First-principles data

Ge4SeS3 (P-1), W on Ge's site, an ordered alloy, on the 2i site with 3 S neighbours at a mean 2.44 Å / r2SCAN+rVV10 / Bader charge on W for defect charge state q = +1 1.33 e / Bader charge on W for defect charge state q = 0 1.17 e / Bader charge on W for defect charge state q = -1 1.04 e / Bader charge on W for defect charge state q = -2 0.94 e